Computed values

Within r2SCAN with spin–orbit coupling, ZrNi4Zn in F-43m (at the r2SCAN equilibrium geometry) is found to have a product ρλ of resistivity and mean free path (constant mean free path) of 16.9 ×10⁻¹⁶ Ω m². SrNi3Ge2 in P63/mmc was studied in r2SCAN with spin–orbit coupling (remark: not checked against measurements), where its product ρλ of resistivity and mean free path (constant mean free path, along a) equals 9.16 ×10⁻¹⁶ Ω m², its product ρλ of resistivity and mean free path (constant mean free path, along c) equals 134 ×10⁻¹⁶ Ω m² and its product ρλ of resistivity and mean free path (constant mean free path, averaged over directions) equals 13.3 ×10⁻¹⁶ Ω m². Within PBEsol, ScIr3B4 in P63/m (r2SCAN structure) is found to have a product ρλ of resistivity and mean free path (constant mean free path, along a) of 62.5 ×10⁻¹⁶ Ω m², a product ρλ of resistivity and mean free path (constant mean free path, along c) of 40.9 ×10⁻¹⁶ Ω m² and a product ρλ of resistivity and mean free path (constant mean free path, from the conductivity's mean over directions) of 53.1 ×10⁻¹⁶ Ω m². Within r2SCAN with spin–orbit coupling, Zr5NiSb3 in P63/mcm (r2SCAN structure) is found to have a product ρλ of resistivity and mean free path (constant mean free path, along a) of 34.9 ×10⁻¹⁶ Ω m², a product ρλ of resistivity and mean free path (constant mean free path, along c) of 9.55 ×10⁻¹⁶ Ω m² and a product ρλ of resistivity and mean free path (constant mean free path, from the conductivity's mean over directions) of 18.5 ×10⁻¹⁶ Ω m². Within r2SCAN with spin–orbit coupling, B2 LiPd (at the r2SCAN equilibrium geometry) is found to have a product ρλ of resistivity and mean free path (constant mean free path) of 10.3 ×10⁻¹⁶ Ω m². Ir3Ge7 in Im-3m (at the r2SCAN equilibrium geometry) was studied in PBEsol, where its product ρλ of resistivity and mean free path (constant mean free path) equals 86.9 ×10⁻¹⁶ Ω m². CaZnSn in P63mc (r2SCAN structure) was studied in LAK, where its product ρλ of resistivity and mean free path (constant mean free path, along a) equals 81.5 ×10⁻¹⁶ Ω m², its product ρλ of resistivity and mean free path (constant mean free path, along c) equals 157 ×10⁻¹⁶ Ω m² and its product ρλ of resistivity and mean free path (constant mean free path, from the conductivity's mean over directions) equals 97.1 ×10⁻¹⁶ Ω m². δ-AuSn in P63/mmc (r2SCAN structure) was studied in LAK, where its product ρλ of resistivity and mean free path (constant mean free path, along a) equals 10.8 ×10⁻¹⁶ Ω m², its product ρλ of resistivity and mean free path (constant mean free path, along c) equals 12.1 ×10⁻¹⁶ Ω m² and its product ρλ of resistivity and mean free path (constant mean free path, from the conductivity's mean over directions) equals 11.2 ×10⁻¹⁶ Ω m². Within r²SCAN, FeB-type hafnium monosilicide (remark: not checked against measurements) is found to have a product ρλ of resistivity and mean free path (constant mean free path, along a) of 32.4 ×10⁻¹⁶ Ω m², a product ρλ of resistivity and mean free path (constant mean free path, along b) of 29.1 ×10⁻¹⁶ Ω m², a product ρλ of resistivity and mean free path (constant mean free path, along c) of 33.8 ×10⁻¹⁶ Ω m² and a product ρλ of resistivity and mean free path (constant mean free path, averaged over directions) of 31.7 ×10⁻¹⁶ Ω m². Within HSE06, LiAu3 in Pm-3m (at the r2SCAN equilibrium geometry) is found to have a product ρλ of resistivity and mean free path (constant mean free path) of 11.8 ×10⁻¹⁶ Ω m². Within r²SCAN, BaPd2Sb2 in I4/mmm (at the r2SCAN equilibrium geometry) (remark: without dispersion, so weakly bound layers or chains may lie too far apart) is found to have a product ρλ of resistivity and mean free path (constant mean free path, along a) of 18.0 ×10⁻¹⁶ Ω m², a product ρλ of resistivity and mean free path (constant mean free path, along c) of 13.1 ×10⁻¹⁶ Ω m² and a product ρλ of resistivity and mean free path (constant mean free path, from the conductivity's mean over directions) of 16.0 ×10⁻¹⁶ Ω m². La4Al5Br2 in Cmmm (r2SCAN structure, axes c < a < b) was studied in r²SCAN, where its product ρλ of resistivity and mean free path (constant mean free path, along a) equals 67.7 ×10⁻¹⁶ Ω m², its product ρλ of resistivity and mean free path (constant mean free path, along b) equals 59.0 ×10⁻¹⁶ Ω m², its product ρλ of resistivity and mean free path (constant mean free path, along c) equals 33.4 ×10⁻¹⁶ Ω m² and its product ρλ of resistivity and mean free path (constant mean free path, from the conductivity's mean over directions) equals 48.7 ×10⁻¹⁶ Ω m². chromium tetraboride (CrB4) in Pnnm (r2SCAN-relaxed structure, c < a < b) was studied in PBEsol, where its product ρλ of resistivity and mean free path (constant mean free path, along a) equals 27.7 ×10⁻¹⁶ Ω m², its product ρλ of resistivity and mean free path (constant mean free path, along b) equals 38.8 ×10⁻¹⁶ Ω m², its product ρλ of resistivity and mean free path (constant mean free path, along c) equals 92.6 ×10⁻¹⁶ Ω m² and its product ρλ of resistivity and mean free path (constant mean free path, from the conductivity's mean over directions) equals 41.3 ×10⁻¹⁶ Ω m². Y2MgCu2 in P4/mbm (r2SCAN structure) was studied in HSE06, where its product ρλ of resistivity and mean free path (constant mean free path, along a) equals 12.1 ×10⁻¹⁶ Ω m², its product ρλ of resistivity and mean free path (constant mean free path, along c) equals 10.9 ×10⁻¹⁶ Ω m² and its product ρλ of resistivity and mean free path (constant mean free path, from the conductivity's mean over directions) equals 11.7 ×10⁻¹⁶ Ω m². Y5Pt3 in P63/mcm (r2SCAN structure) was studied in r2SCAN with spin–orbit coupling, where its product ρλ of resistivity and mean free path (constant mean free path, along a) equals 40.1 ×10⁻¹⁶ Ω m², its product ρλ of resistivity and mean free path (constant mean free path, along c) equals 14.4 ×10⁻¹⁶ Ω m² and its product ρλ of resistivity and mean free path (constant mean free path, from the conductivity's mean over directions) equals 25.2 ×10⁻¹⁶ Ω m². Within HSE06, Y2B3C2 in Cmmm (r2SCAN structure, axes a < c < b) is found to have a product ρλ of resistivity and mean free path (constant mean free path, along a) of 16.4 ×10⁻¹⁶ Ω m², a product ρλ of resistivity and mean free path (constant mean free path, along b) of 10.6 ×10⁻¹⁶ Ω m², a product ρλ of resistivity and mean free path (constant mean free path, along c) of 17.4 ×10⁻¹⁶ Ω m² and a product ρλ of resistivity and mean free path (constant mean free path, from the conductivity's mean over directions) of 14.1 ×10⁻¹⁶ Ω m². Al5W in P6322 was studied in r2SCAN with spin–orbit coupling (remark: not checked against measurements), where its product ρλ of resistivity and mean free path (constant mean free path, along a) equals 22.6 ×10⁻¹⁶ Ω m², its product ρλ of resistivity and mean free path (constant mean free path, along c) equals 30.6 ×10⁻¹⁶ Ω m² and its product ρλ of resistivity and mean free path (constant mean free path, averaged over directions) equals 24.7 ×10⁻¹⁶ Ω m². AgTe3 in Im-3m (at the r2SCAN equilibrium geometry) was studied in LAK (remark: without dispersion, so weakly bound layers or chains may lie too far apart; the lattice has imaginary phonons at 295 K in one or more functionals), where its product ρλ of resistivity and mean free path (constant mean free path) equals 12.3 ×10⁻¹⁶ Ω m². Within HSE06, LaCuSn in P63/mmc (at the r2SCAN equilibrium geometry) is found to have a product ρλ of resistivity and mean free path (constant mean free path, along a) of 47.3 ×10⁻¹⁶ Ω m², a product ρλ of resistivity and mean free path (constant mean free path, along c) of 103 ×10⁻¹⁶ Ω m² and a product ρλ of resistivity and mean free path (constant mean free path, from the conductivity's mean over directions) of 57.7 ×10⁻¹⁶ Ω m². orthorhombic iridium monosilicide (r2SCAN-optimized geometry with lattice parameters b < a < c) was studied in HSE06 (remark: the lattice has imaginary phonons at 295 K in one or more functionals), where its product ρλ of resistivity and mean free path (constant mean free path, along a) equals 84.8 ×10⁻¹⁶ Ω m², its product ρλ of resistivity and mean free path (constant mean free path, along b) equals 8.36 ×10⁻¹⁶ Ω m², its product ρλ of resistivity and mean free path (constant mean free path, along c) equals 26.7 ×10⁻¹⁶ Ω m² and its product ρλ of resistivity and mean free path (constant mean free path, from the conductivity's mean over directions) equals 17.8 ×10⁻¹⁶ Ω m². Au2PbP2 in Cmcm (r2SCAN structure, axes a < c < b) was studied in HSE06, where its product ρλ of resistivity and mean free path (constant mean free path, along a) equals 13.3 ×10⁻¹⁶ Ω m², its product ρλ of resistivity and mean free path (constant mean free path, along b) equals 19.2 ×10⁻¹⁶ Ω m², its product ρλ of resistivity and mean free path (constant mean free path, along c) equals 16.5 ×10⁻¹⁶ Ω m² and its product ρλ of resistivity and mean free path (constant mean free path, from the conductivity's mean over directions) equals 16.0 ×10⁻¹⁶ Ω m². Within r2SCAN with spin–orbit coupling, Zr5Ge3 in P63/mcm (at the r2SCAN equilibrium geometry) is found to have a product ρλ of resistivity and mean free path (constant mean free path, along a) of 32.4 ×10⁻¹⁶ Ω m², a product ρλ of resistivity and mean free path (constant mean free path, along c) of 17.8 ×10⁻¹⁶ Ω m² and a product ρλ of resistivity and mean free path (constant mean free path, from the conductivity's mean over directions) of 25.5 ×10⁻¹⁶ Ω m². dicalcium nitride (Ca2N) in R-3m (at the r2SCAN equilibrium geometry) was studied in LAK (remark: without dispersion, so weakly bound layers or chains may lie too far apart), where its product ρλ of resistivity and mean free path (constant mean free path, along a) equals 22.4 ×10⁻¹⁶ Ω m², its product ρλ of resistivity and mean free path (constant mean free path, along c) equals 373 ×10⁻¹⁶ Ω m² and its product ρλ of resistivity and mean free path (constant mean free path, from the conductivity's mean over directions) equals 32.6 ×10⁻¹⁶ Ω m². hexagonal rhenium diboride (at the r2SCAN equilibrium geometry) was studied in PBEsol, where its product ρλ of resistivity and mean free path (constant mean free path, along a) equals 17.4 ×10⁻¹⁶ Ω m², its product ρλ of resistivity and mean free path (constant mean free path, along c) equals 6.26 ×10⁻¹⁶ Ω m² and its product ρλ of resistivity and mean free path (constant mean free path, from the conductivity's mean over directions) equals 10.9 ×10⁻¹⁶ Ω m².